Calculated properties

crystal	case	functional	remark	result
amorphous HfO2 surface carrying 6.7 × 10¹⁴ OH/cm²	band of the bend of OH bonded to two Hf (the 4th highest in wavenumber of 4 such; one mode per cell) at the reacting site after the step O-H* + MoO2Cl2 → O-MoO2Cl* + HCl, 1.2 nm² supercell	r2SCAN+rVV10	such values missed their lab check in r2SCAN+rVV10; one small patch, and a learned potential made the glass; the product may have lower forms	harmonic wavenumber 590 cm-1
surface reaction Pt(CO)2_ads → Pt(CO)_ads + CO_ads over Pt(111)	-	optB88-vdW//rev-vdW-DF2	this method puts whole depositions too far uphill	reaction energy (each species adsorbed separately) -0.19 eV